crystal  symmetry  system  theory  remark  formation energy [eV]
NbCuAl$_{2}$  P4/mmm, #123  neutral Cu-site vacancy, 32-atom simulation cell, with respect to the elemental phases  DFT-PBEsol  -  1.77
ordered Ta$_{0.5}$Nb$_{0.5}$O$_{2}$  I4$_{1}$, #80  neutral O-site vacancy (site 4 of 4), 24-atom simulation cell, with respect to the elemental phases  DFT-HSE06  -  6.23
ordered CdS$_{0.4}$Se$_{0.6}$  Cm, #8  neutral Se-site vacancy (site 1 of 3), 30-atom simulation cell, with respect to the elemental phases  AM05  doubtful: it includes the strain energy of another functional's geometry  2.83
SrMg$_{2}$Pd  Cmcm, #63  neutral interstitial H atom, 32-atom simulation cell, with respect to the elemental phases  r2SCAN+D3(BJ)-ATM+SOC  doubtful: it includes the strain energy of another functional's geometry  -0.52
ZrRuI$_{6}$  P31m, #157  neutral native Ru interstitial, 24-atom simulation cell, with respect to the elemental phases  DFT (LDA)  doubtful: it includes the strain energy of another functional's geometry  2.42
TaTi3Si2Ge2  Pmm2  neutral Ta-on-Ge antisite (site 1 of 2), 32-atom cell, from the pure elements  DFT-HSE06  doubtful: it includes the strain energy of another functional's geometry  1.06
TaAu$_{5}$  P4/mmm, #123  neutral Au-site vacancy (site 2 of 3), gold-rich, 24 atoms/cell  PET-OMat-S (machine-learned potential)  -  0.41
Sr$_{5}$Tl$_{3}$  Fmmm, #69  neutral interstitial H atom, strontium-rich, 32 atoms/cell  r2SCAN+SOC  doubtful: it includes the strain energy of another functional's geometry  -0.83
Ca2AlGeAs  P-1  neutral Ca vacancy (8-fold site), 30-atom cell, from the pure elements  SCAN+rVV10  doubtful: it includes the strain energy of another functional's geometry  3.38
TiV$_{2}$Ir  F$\bar{4}$3m, #216  neutral Ti antisite on the vanadium site (next to 4 Ti and 4 V), 32-atom simulation cell, with respect to the elemental phases  DFT-PBEsol  -  0.08
Li$_{3}$BaNb$_{4}$O$_{12}$  Im$\bar{3}$, #204  neutral interstitial C atom, 40-atom simulation cell, with respect to the elemental phases  MACE-MPA-0 (machine-learned potential)  -  4.37
Ge3SSeTe  P1  Te_Se⁰ (3-fold site), 36-atom supercell, referenced to the pure elements  DFT-PBEsol  -  0.31
ordered Hf$_{2}$Ge$_{0.5}$Si$_{0.5}$  I422, #97  neutral Hf-site vacancy, 24-atom simulation cell, with respect to the elemental phases  vdW-DF-cx  doubtful: it includes the strain energy of another functional's geometry  4.47
Y$_{2}$In$_{3}$Al$_{3}$N$_{8}$  P$\bar{4}$, #81  neutral Y-site vacancy (site 2 of 2), 32-atom simulation cell, with respect to the elemental phases  LAK  doubtful: it includes the strain energy of another functional's geometry  8.18
Ca$_{2}$Pt$_{3}$AlGe$_{4}$  P$\bar{4}$m2, #115  neutral interstitial H atom, 30-atom simulation cell, with respect to the elemental phases  MS1  doubtful: it includes the strain energy of another functional's geometry  0.52
Sn$_{5}$Si$_{7}$  Pmm2, #25  neutral Si-site vacancy (site 3 of 7), tin-rich, 24 atoms/cell  PET-OMat-S (machine-learned potential)  -  2.32
Tl$_{2}$WCl$_{4}$Br$_{2}$  C2/m, #12  neutral Br-site vacancy, 36-atom simulation cell, with respect to the elemental phases  DFT-PBEsol  -  2.77
RuIr$_{3}$  Pm$\bar{3}$m, #221  neutral Ru-site vacancy, ruthenium-rich, 32 atoms/cell  DFT-r2SCAN  -  1.56
Ga$_{6}$PAs$_{5}$  P$\bar{4}$m2, #115  neutral P antisite on the As site (site 2 of 3), 24-atom simulation cell, with respect to the elemental phases  OFR2  -  -0.12
Hf4GaAlN2  P-6m2  neutral Al vacancy, 32-atom cell, from the pure elements  r2SCAN-L  doubtful: it includes the strain energy of another functional's geometry  3.01
Y2VIr3  R-3m  neutral V vacancy, 24-atom cell, from the pure elements  r2SCAN+SOC  doubtful: it includes the strain energy of another functional's geometry  2.23
CaZrN2  R-3m  neutral N vacancy, 28-atom cell, from the pure elements  vdW-DF2  doubtful: it includes the strain energy of another functional's geometry  3.74
Ti$_{4}$Pd$_{4}$Zn  I4/mmm, #139  neutral Zn antisite on the Ti site, 27-atom simulation cell, with respect to the elemental phases  vdW-DF2  doubtful: it includes the strain energy of another functional's geometry  -0.03
CaNi$_{8}$  I4/mmm, #139  neutral Ni-site vacancy (next to 2 Ca and 10 Ni), calcium-rich, 27 atoms/cell  DFT-r2SCAN  -  0.76